{"compound": "wurtzite MgTe", "method": "PBEsol+D3", "elastic constant C33 [GPa]": 53.66, "elastic constant C44 [GPa]": 9.13}
{"compound": "BaSrCr2O6", "space_group": "#225", "system": "+1% (001) biaxial strain", "method": "PET-OMat-S (machine-learned potential)", "energy relative to the unstrained cell [meV/atom]": 0.910, "mean in-plane stress, positive in tension [GPa]": 1.352}
{"compound": "CdGeNAs", "space_group": "#156", "system": "in the CdGeNSb lattice", "method": "PBE", "mean distance to the nearest neighbour [Å]": 2.167, "mean distance from the As site to its 4 nearest neighbours [Å]": 2.696}
{"compound": "LaMn4Co3O12", "space_group": "#204", "method": "r2SCAN", "net moment [μB per atom]": 1.10}
{"compound": "NaTaO3", "space_group": "R-3", "method": "GLLB-SC", "remark": "doubtful", "hole mass (harmonic mean over directions) [m_e]": 2.736}
{"compound": "zinc-blende GaSb", "space_group": "F-43m", "method": "PBEsol", "volume [Å³ per atom]": 28.5}
{"compound": "HfNbTi2O8", "space_group": "#35", "system": "sheared by +4.5% between the [100] and [001] axes", "method": "HSE06", "largest spin moment on one atom [μB]": 0.548}
{"compound": "BiFe2AlO6", "space_group": "#146", "system": "-3% (0001) biaxial strain", "method": "PBE", "strain normal to the (0001) plane [%]": 3.510}
{"compound": "Sr2NbAuO6", "space_group": "Fm-3m", "method": "PBE", "volume [Å³ per atom]": 14.1}
{"compound": "Mg3SeTe2", "space_group": "#119", "method": "PBEsol", "static permittivity": 7.8}
{"compound": "W3SnS7Se", "space_group": "P3m1", "method": "GFN1-xTB (tight binding)", "volume [Å³ per atom]": 17.2}
{"compound": "KLiTa2O6", "space_group": "R3", "method": "MACE-MPA-0 (machine-learned potential)", "lowest optical phonon at the zone centre (negative if imaginary) [cm⁻¹]": 48.84}